Computed values

Crystal & Symmetry & Case & Theory & Remark & Result \\
\hline
HfSc₃Zn₄ & P4/mmm, No. 123 & neutral Sc-on-Hf antisite (Sc_Hf), 32-atom cell & BEEF-vdW & - & density of states within about 0.4 eV of the Fermi level 0.855 states/eV per atom \\
HfRh3Ge2 & P63/mmc & - & r²SCAN+SOC & - & density of states within about 0.4 eV of the Fermi level 0.301 states/eV per atom \\
CoGaMo & I4mm, No. 107 & - & PBEsol & - & longitudinal speed of sound in a polycrystal 5.984 km/s; transverse speed of sound in a polycrystal 3.125 km/s; elastic Debye temperature 444.5 K \\
1T-TaS2 & P-3m1 & O substituting for S, 25% O & HSEsol+SOC & - & density of states within about 0.4 eV of the Fermi level 0.472 states/eV per atom \\
CaNNiP & - & (100)-oriented film, about 7 Å thick (on the ordered crystal's own axes), with Pb for the outermost Ca & PBEsol & - & mean distance to the nearest neighbour 1.937 Å; height between the outermost atoms 5.715 Å; distance from a replaced site to the nearest atom of the rest of the film 2.217 Å \\
Pd₄Ti (001) surface & I4/m, No. 87 & 5.8 Å film & r2SCAN & - & work function 4.41 eV \\
S₂SeTeTl₈ & P1̄, No. 2 & - & PET-MAD-S 1.6 (machine-learned potential) & - & shear modulus (Hill average) 9.04 GPa; Young's modulus (Hill average) 23.07 GPa; highest zone-centre vibration of the computed cell 173.7 cm⁻¹; energy of mixing from Tl4SSe and Tl4STe in the C2/m structure 2.503 meV/atom; Poisson's ratio (Hill average) 0.276; longitudinal speed of sound in a polycrystal 1.911 km/s \\
Hf2TiSe6 & P-31m & sheet, 1 layer & r²SCAN+rVV10 & - & calculated band gap 0.43 eV \\
CaSc4Pd5 & P4/mmm & (110) surface, 4.7 Å film & PBEsol & - & work function 3.29 eV \\
CoGe₂ (101) surface & I4/mcm, No. 140 & 3.8 Å film & HSE06 & doubtful: it includes the strain energy of another functional's geometry & surface energy 1.06 J/m² \\
ordered In₀.₈₇₅Al₀.₁₂₅Sb & Amm2, No. 38 & neutral Al self-interstitial (Alᵢ), 32-atom cell, from the pure elements & HSE06 & doubtful: it includes the strain energy of another functional's geometry & formation energy 2.38 eV \\
Bi2Sb2Te3 & R-3m & Pb substituting for Bi, 1 in 8 & r2SCAN & doubtful & lattice constant c 43.38 Å \\